At the LDA on r2SCAN+rVV10 geometries level, a Pca2_1 ZrO₂ (100) slab in vacuum (6 cation layers) (c as the polar axis, adsorbate-free 1×2 supercell of area 51 Å² containing 2 Lu_Zr and 1 V_O, dopants in the first cation layer from the surface) (remark: the same calculation in r2SCAN+rVV10 missed its lab check; the doped film is only metastable; the doped film is only metastable with the dopants in the middle; includes a rearrangement of a face with the dopants in the middle) shows a Lu segregation energy relative to the film center, negative when favorable of -0.354 eV per Lu.

According to HSE06+rVV10 on r2SCAN+rVV10 geometries, Mg adatom on a free-standing 1H-WSe₂ monolayer with two neighbouring V_Se2 column vacancies, top and bottom Se missing in each (remark: the same calculation in r2SCAN+rVV10 missed its lab check) has an E_ads at the most favorable site, referenced to the isolated atom, positive for binding of 2.33 eV, an energy at the penetration transition state, referenced to the free atom of -0.34 eV, an energy relative to an adatom on the pristine sheet at its deepest site of -2.02 eV and a transition-state energy for passing through the sheet, relative to an adatom on the pristine sheet of -0.04 eV.

At the HSE06 level, a substitutional Au dopant (AuC) in diamond (carbon) (charge +1, spin 1, about C3v symmetry, nucleus: C with 4 C at 1.52 to 1.55 Å, 3.89 Å from the atom with the most spin, mean of 3 alike) shows a principal ¹³C hyperfine coupling constant of smallest magnitude of 8.51 MHz, a principal ¹³C hyperfine coupling constant of intermediate magnitude of 8.66 MHz, a largest-magnitude principal component of the carbon-13 HFC tensor of 13.1 MHz and a core contribution to A_iso(¹³C) of -1.27 MHz.

According to PW6B95-D3(BJ)//ωB97X-D3(BJ), the reactant complex for gas-phase abstraction from RuH₂(PF₃)₄ by atomic hydrogen to give RuH(PF₃)₄ and H₂ (doublet state) (remark: not checked against measurements) has a H − H(separated reactants) at 298 K of -1.3 kJ/mol.

At the HSE06 on r2SCAN geometries level, an O atom (bonded to 2 In and 1 Ga; 2.75 Å from the defect) at an O vacancy holding one H (charge -1; as H on metal; the missing O was bonded to 4 In; nearest metals In at 1.6 Å, In at 2.0 Å, In at 2.3 Å, In at 2.7 Å and In at 3.8 Å) in amorphous oxide with a metal composition of In:Ga:Zn = 4:1:1 (remark: such values missed their lab check; a learned potential made the glass; it may ionize in a larger cell; metals trap two of the electrons, and in HSE06 such forms are almost never as stable as charge +1) shows an oxygen-17 quadrupolar coupling C_Q of 5.75 MHz.

At the HSE06 level, a Hf–Ta defect pair (HfZr–TaZr) in monoclinic zirconia (P2₁/c) (charge 0, spin 1/2, about C1 symmetry, nucleus: Ta with 7 O at 2.01 to 2.24 Å, part of the defect and with the most spin) (remark: transition-metal guests' couplings missed their lab check; much of the isotropic part may be the PAW potential's error; the PAW potential made test molecules' isotropic parts too large; the orbital term is left out, and may be large; the isotropic part lacks core polarization; in a test radical the isotropic part was over 25% off the all-electron value) shows an A_iso(¹⁸¹Ta) of -443 MHz.

At the r2SCAN level, an ordered alloy with Ir on 1 of 16 Cu sites in Cu (copper) (Fm-3m) (neutral Cu₁₅Ir cell of space group Im-3m, uniaxial tension along [110], other stress components relaxed) shows a volume change at 1% tensile strain of 0.3 %, a volume change at 2.5% tensile strain of 0.7 %, a volume change at 5% tensile strain of 1.2 %, a volume change at 6.2% tensile strain of 1.4 %, a volume change at 7.5% tensile strain of 1.5 % and a volume change at 8.1% tensile strain of 1.5 %.

At the ωB97M-V/SMD//B3LYP-D4 level, the third transition state in the aqueous cleavage of the Si-N bond of SiF3-N(SiH3)2 (a cluster model of silicon nitride) by water (4 further explicit waters, in pure water, associative path; at this point: H transfer) shows a Si-N WBO (bond to leaving group) of 0.58, a q_IAO(central Si) of 1.96 e and an IAO partial charge of the leaving nitrogen atom of -1.22 e.

At the HSE06 ΔSCF on r2SCAN+rVV10 geometries level, an O atom (bonded to H and C, and to Si of the surface; donating an H bond to N) of intact adsorbed MeOH on amorphous Si₃N₄ slab with 4.3 F/nm² and 4.3 NH/nm² on its surface (adsorbed at a surface density of 0.86 × 10¹⁴ per cm²) (remark: its lab check passed, but had no case like this; one small patch, and a learned potential made the glass; the surface is metastable, as it has a lower form) shows an O 1s binding energy (referenced to the vacuum level of the adsorbate-free surface, calibrated to one measured line) of 538.93 eV.

At the rev-vdW-DF2 level, gaseous Fe(tmeda)(C6H14N3)2 (C6H14N3 has SMILES CC[N-]N=NC(C)(C)C) (from the crystal with space group Pna21, 4 formula units per primitive cell, an ordered model of a disordered crystal) shows a molecular dipole moment of 5.40 D and a mean distance between bonded iron and nitrogen atoms of 2.182 angstrom.

According to r2SCAN, an O–O defect pair (Oᵢ–Oᵢ) in bixbyite yttrium oxide (charge 0, C1 symmetry, atom: the defect's O with the shorter distance to its nearest O, with 1 O and 3 Y as neighbours) has an Einstein frequency along the stiffest axis (all other atoms fixed) of 653 cm^-1, a second-highest vibrational wavenumber from the single-atom partial Hessian (all other atoms frozen) of 522 cm^-1 and a lowest vibrational wavenumber from the single-atom partial Hessian (all other atoms frozen) of 290 cm^-1.

According to PBE0-D3(BJ)/SMD//B3LYP-D4, the wet-etch step in which aqueous OH⁻ cleaves SiH₂(OH)-H at the Si-H bond (microsolvated by 3 extra waters, 1 mol/L etchant, associative route) (remark: this method missed its lab check) has a relative Gibbs energy of the post-reaction complex (25 °C, separated reactants as zero) of -83.6 kJ/mol.

According to r2SCAN+rVV10, rutile TiO2 with 1 Sr for Ti and 2 Ta for Ti in 16 formula units (lowest arrangement found, stress-free, space group P1) (remark: not checked against measurements; the rutile cell can't hold a distortion that may lower it) has a max. O displacement from ideal site of 0.48 angstrom.

At the binary-encounter-Bethe (BEB) theory on G0W0 levels//ωB97X-D3(BJ) level, gaseous IrMeF (name: fluoro(methyl)iridium) (remark: not checked against measurements; a ground state's spin is unsure) shows a peak value of the total electron ionisation cross-section Q_ion of 11.2 Å² and an E(σ_max) for electron-impact ionization of 80 eV.

According to r2SCAN, Zn_Al near the a-Al₂O₃/a-In₃GaZn₂O₈ interface (4-coordinated site (all O) in amorphous Al₂O₃, 1.3 Å away from interface 1) (remark: one site in one model; shallow levels aren't counted) has a stable charge state q at E_F = E_V (amorphous In₃GaZn₂O₈) of 0.00 e and a stable charge state with the Fermi level at the conduction band minimum of a-In₃GaZn₂O₈ of -1 e.

According to HSE06 on r2SCAN geometries, an O atom (bonded to 4 In; 3.17 Å from the defect) at interstitial H (charge -1; as a hydroxyl; nearest metals In at 2.5 Å, In at 2.6 Å, In at 2.6 Å, Ga at 2.7 Å and Zn at 3.0 Å) in amorphous oxide with a metal composition of In:Ga:Zn = 5:1:3 (remark: such values missed their lab check; a learned potential made the glass; it may ionize in a larger cell; metals trap two of the electrons, and in HSE06 such forms are almost never as stable as charge +1) has an oxygen-17 quadrupolar coupling C_Q of -3.06 MHz.

According to HSE06 on r2SCAN+rVV10 geometries, wurtzite ZnO doped with 25% Cd on the cation sites (uniform switching path through layered-hexagonal, (0001) film, ε_biax = 0%, one quasirandom Zn₃₆Cd₁₂O₄₈ cell) (remark: not checked against measurements) has a transition-state energy for polarization switching, relative to the initial polar state of 284.7 meV per formula unit.

At the LAK ΔSCF on r2SCAN geometries level, an O atom (bonded to 1 Zr at 2.12 Å, 2 W at 2.15 to 2.17 Å and 1 La at 2.53 Å; bonded to the added La; 1.5 Å outside the electrode's outer plane that the polarization points towards) at La on Zr's site (2.7 Å into the orthorhombic Hf0.5Zr0.5O2 from the electrode's outer plane that the polarization points towards) in a stack of W(001)/orthorhombic Hf₀.₅Zr₀.₅O₂/W(001) stack with 6.0 extra O atoms per nm² (remark: atoms' shifts narrowly missed their lab check; one small model of the interface; the stack has a lower, rebuilt form; includes a wider rearrangement of the stack) shows an O 1s core-level shift (CLS) referenced to the same atom in the defect-free cell of 0.44 eV.

According to HSE06 on r2SCAN geometries, a Ga atom (bonded to 5 O; 3.96 Å from the defect) at an O vacancy with one H 2.2 Å away (charge -1; as H on metal; the missing O was bonded to 2 Ga and 1 Zn; the metals nearest to the vacant site are Ga at 1.6 Å, Ga at 1.7 Å, Zn at 2.4 Å, Ga at 3.0 Å and Ga at 3.1 Å) in gallium zinc oxide (amorphous, 5 Ga per 1 Zn) (remark: such values missed their lab check; a learned potential made the glass; metals trap two of the electrons) has a ⁷¹Ga QCC (C_Q) of 5.5 MHz.

According to HISS, O interstitial near the amorphous HfO₂/amorphous InGaZn₄O₇ interface (1.6 Å into the amorphous HfO2 from interface 2, bonded to 1 O at charge +2, bonded to 1 Hf + 1 In + 2 Zn at charge -2, Fermi level at the VBM of amorphous InGaZn4O7, against O2 molecules) (remark: one site in one model; its depth differs with its charge; not checked against measurements) has an E_form(q = +2) of -2.68 eV and an E_form(q = +1) of -1.41 eV.

At the HSE06 level, an As–Sn defect pair (AsSi–SnSi) in α-quartz silica (charge 0, spin 1/2, about C1 symmetry, nucleus: Sn with 4 O at 1.90 to 1.93 Å, part of the defect, 3.25 Å from the atom with the most spin) (remark: this charge is never the stable one) shows a Voronoi spin population of the atom of 0.001 electrons and a local s-channel spin population (PAW-sphere projection) of 0.001 electrons.

At the HSE06 ΔSCF on r2SCAN geometries level, an O atom (neighbours Ga at 1.81 Å (which has 4 O), Zn at 1.86 Å (4 O), Zn at 1.93 Å (4 O)) in amorphous In-Ga-Zn oxide (In:Ga:Zn = 1:1:4) (defect-free, quenched sample 6) (remark: not checked against measurements; a learned potential made the glass) shows a core-electron binding energy shift ΔCEBE of O 1s from the O mean in the defect-free film of 0.10 eV.

According to r2SCAN ΔSCF on r2SCAN+rVV10 geometries, a C atom (bonded to H and 2 C, and to Rh of the surface; one of 3 alike) of intact adsorbed Ru(EtCp)2 on bare Rh(111) slab (adsorbed at a surface density of 1.01 × 10¹⁴ per cm²) (remark: not checked against measurements; partly dissociated, with a bond stretched by over 18%) has a core-level C 1s binding-energy shift (relative to C bonded to H, 2 C and Ru in gaseous Ru(EtCp)2, a mean over 3 such atoms, after adding the adsorbate-free surface's work function) of -0.53 eV, an initial-state part of the C 1s shift (relative to C bonded to H, 2 C and Ru in gaseous Ru(EtCp)2, a mean over 3 such atoms, after adding the adsorbate-free surface's work function) of 1.87 eV and a final-state (screening) part of the C 1s shift (relative to C bonded to H, 2 C and Ru in gaseous Ru(EtCp)2, a mean over 3 such atoms, after adding the adsorbate-free surface's work function) of -2.40 eV.

At the HSE06 + one-dimensional multiphonon theory level, a Sc–Cu defect pair (Sc_Hf–Cuᵢ) in monoclinic hafnium oxide (P2₁/c) (spin magnetic moments of 0 and 1 μB in charge states +2 and +1, respectively) (remark: the host also self-traps holes; such values missed their lab check badly, and real capture can be far faster) shows a σ_p(T = 300 K) for direct multiphonon capture of a hole at a defect of charge +1 of 2e-17 cm², a σ_p(T = 150 K) for direct multiphonon capture of a hole at a defect of charge +1 of 3e-18 cm², a σ_p(T = 450 K) for direct multiphonon capture of a hole at a defect of charge +1 of 4.2e-17 cm², a direct multiphonon rate coefficient for hole capture at T = 300 K into the defect with initial charge q = +1 of 1.3e-10 cm³/s and an E_a of the hole-capture cross-section σ_p(T) around 300 K (initial charge state q = +1) of 0.06 eV.